Formula & Space group & Theory & Magnetic moment [μB/atom] \\
\hline
Zr₅GaSn₃ & P6₃/mcm, #193 & r²SCAN & 0.0 \\